Computed values

monoclinic HfO2(010) between TiN(001) electrodes with 3.7 more O per nm², O atom (bonded to 1 Ti at 1.96 Å and 2 Hf at 2.02 to 2.04 Å; 0.1 Å from the defect's centre; 1.9 Å into the monoclinic HfO2(010) from the electrode's outer plane) at an O vacancy (2.0 Å into the monoclinic HfO2(010) from the electrode's outer plane) in a stack / r2SCAN ΔSCF (remark: atoms' shifts narrowly missed their lab check; one small model of the interface; includes a wider rearrangement of the stack; atoms move off their sites; the defect has rebonded away from its first site; the oxide's binding energies are probably too high) / O 1s CEBE (zero at EF, scale calibrated to one measured line) 530.64 eV
α-quartz SiO2, complex formed by a substitutional hafnium impurity at the silicon site and a hydrogen interstitial, charge -1, C1 symmetry, local vibrational mode: the 4th highest of 4, mostly of atoms other than the defect's H, in a phonon gap / r²SCAN / kinetic energy fraction of the mode localized on an O atom near the defect 0.45 / squared amplitude of the normalized mass-weighted eigenvector on a Si atom 1.77 Å from the defect H 0.40
aqueous cleavage of the Si-N bond of Si(NH2)3-NHSiH3 (a cluster model of silicon nitride) by HO2⁻ (keeping its O-O bond), 3 added explicit waters, c(etchant) = 1 mol/L, along the associative path / ωB97M-V/SMD//B3LYP-D4 (remark: this method missed its lab check; in ωB97M-V/SMD it lies below a neighboring minimum, so is no barrier from that side) / ΔG‡ for Si-N cleavage with H transfer via TS3 measured from the separated reactants at 25 °C 45.0 kJ/mol
amorphous Al2O3 with 7.2 OH/nm², reaction [C2H3O2]* + Mo(PhEt)2 → [C2H3O2]Mo(PhEt)* + PhEt (Mo(PhEt)2 = bis(ethylbenzene)molybdenum) at a full inhibitor layer of acetic acid (bound by AcOH + OH* → C2H3O2* + H2O; 5.4 per nm²), 1.11 nm² supercell, gas pressure 10 Pa / transition-state theory on HSE06-D3(BJ)//r2SCAN+rVV10 (remark: not checked against measurements; an unconfirmed saddle; one patch of a glass that a learned potential made; the reference layer relaxed to a lower form; the slab has a lower form; with estimated vibrations) / Arrhenius activation energy referenced to the adsorbed state at 250 °C 1.55 eV / log10 of the first-order rate constant for reaction of the adsorbed species, in s⁻¹, at 250 °C -2.0 / lg of the reactive collision probability at the surface at 250 °C -14.2